* TiW3P4 [Pm, No. 6]: Meep, on r²SCAN contrast of the mask's dense lines 96.3 %, mask's difference in best focus between two pitches 5.5 nm
* Si2Se [Cmcm], temperature: 300, mass of: Se, mass: 28.0: Boltzmann equation in r²SCAN+rVV10, with Se's mass set to 28 mean width of the phonons, as a share of their frequency, at 300 K by the Boltzmann equation in r2SCAN, with one element's mass changed 0.56 %, share of the lattice thermal conductivity that is tunnelling between modes at 300 K by the Boltzmann equation in r2SCAN, with one element's mass changed 0.29 %, share of the heat-carrying phonons' scattering that is by four-phonon collisions at 300 K by the Boltzmann equation in r2SCAN, with one element's mass changed 14.4 %, free path beyond which half of the heat is carried at 300 K by the Boltzmann equation in r2SCAN, with one element's mass changed 75.0 nm
* β-germanium(II) telluride: HSE06 with spin-orbit coupling where it matters, over all directions mean electron mass 0.09 electron masses
* defect chalcopyrite zinc indium telluride: HSE06 with spin-orbit coupling where it matters, over all directions mean electron mass 0.15 electron masses